DFT results

The etch step (*Si)GeH2Cl → *SiH + GeHCl(g) (GeHCl leaving) on slab of Si(111) whose top-layer atoms are each capped with one H (periodic slab with a lateral area of 1.15 nm²) was studied in r2SCAN+rVV10 (remark: its k-points omit Γ, so the gap may be too wide), where its E_HOMO (slab, before reaction, vs. vacuum) equals -5.34 eV, its slab conduction band minimum (CBM) including surface states, relative to vacuum, before reaction equals -3.91 eV, its top of the slab's occupied states relative to vacuum at the end of the step, with any evolved gas removed equals -5.05 eV and its lowest unoccupied energy level of the slab relative to vacuum after the reaction step and removal of any gaseous product equals -3.62 eV.

Within r2SCAN+rVV10, the etch step (*O)3SiCl + H2O(g) → (*O)3Si(OH) + HCl(g) (H2O replacing Cl) on α-cristobalite SiO2(101) with 4.9 single silanols per nm² (1.63 nm² cell) is found to have an E_HOMO (slab, before reaction, vs. vacuum) of -8.23 eV, a slab conduction band minimum (CBM) including surface states, relative to vacuum, before reaction of -1.58 eV and a dipole change Δμ per cell along the outward surface normal (TS minus starting surface) of -0.03 e Å.